{"formula": "Al₂CoCu", "sg": "P4/mmm, no. 123", "case": "neutral vacancy on the copper sublattice, 32 atoms per supercell", "xc": "DFT (PBEsol)", "remark": "doubtful", "total spin moment m_s of the cell [Bohr magnetons]": 2.383}
{"formula": "S₆Ti₂Zr", "sg": "P3̄m1, no. 164", "case": "neutral vacancy on the sulfur sublattice (site 1 of 3), 36 atoms per supercell", "xc": "DFT-LDA", "remark": "doubtful", "total spin moment m_s of the cell [Bohr magnetons]": 0.456, "largest local magnetic moment (spin contribution) [Bohr magnetons]": 0.043}
{"formula": "zinc-blende GaN", "sg": "F-43m", "case": "O substituting for N, 1 in 16", "xc": "PBE+D3(BJ)", "remark": "doubtful", "total spin moment m_s of the cell [Bohr magnetons]": 0.182, "largest local magnetic moment (spin contribution) [Bohr magnetons]": 0.010}
{"formula": "Sc2Y2AlN5", "sg": "R3m", "case": "neutral Sc vacancy (site 1 of 2), 30-atom cell", "xc": "DFT (PBE)", "remark": "doubtful: the moment doesn't fit the electron count, so bands are partly filled on this k-mesh", "total spin moment m_s of the cell [Bohr magnetons]": 1.897, "largest local magnetic moment (spin contribution) [Bohr magnetons]": 0.237}
{"formula": "PtS₇SeSn₃", "sg": "R3m, no. 160", "case": "arsenic incorporated on the selenium sublattice, substituted fraction x = 1/4", "xc": "r2SCAN meta-GGA", "total spin moment m_s of the cell [Bohr magnetons]": 1, "largest local magnetic moment (spin contribution) [Bohr magnetons]": 0.330}
{"formula": "Ge9Si", "sg": "Cm", "case": "neutral Ge vacancy (site 6 of 9), 30-atom cell", "xc": "r2SCAN meta-GGA", "remark": "doubtful", "total spin moment m_s of the cell [Bohr magnetons]": 0.222, "largest local magnetic moment (spin contribution) [Bohr magnetons]": 0.024}
{"formula": "AlCu₂InO₄", "sg": "R3̄m, no. 166", "case": "mercury incorporated on the indium sublattice, substituted fraction x = 1/4", "xc": "DFT (PBE)", "total spin moment m_s of the cell [Bohr magnetons]": 0.999, "largest local magnetic moment (spin contribution) [Bohr magnetons]": 0.088}
{"formula": "AuCuNa₆O₄", "sg": "Cmmm, no. 65", "case": "neutral vacancy on the copper sublattice, 48 atoms per supercell", "xc": "DFT (PBE)", "total spin moment m_s of the cell [Bohr magnetons]": 1, "largest local magnetic moment (spin contribution) [Bohr magnetons]": 0.293}